DFT results

## Mo(110) with one threefold-site O atom per two top-layer Mo atoms (2×1 periodicity), surface Mo atom (bonded to O and 10 Mo, and to S of the adsorbate; 1.1 Å below the adsorbate-free surface's top heavy atom) beside intact adsorbed HexSH, coverage 0.89 per nm²
PBEsol ΔSCF on r2SCAN+rVV10 geometries results
remark: its lab check passed, but had no case like this; at best metastable, as a reacted form is lower
Mo 3d5/2 binding energy (referenced to the Fermi level, calibrated to one measured line): 228.07 eV
molybdenum 3d5/2 core-electron binding energy shift (ΔCEBE) from the same level in the substrate: 0.17 eV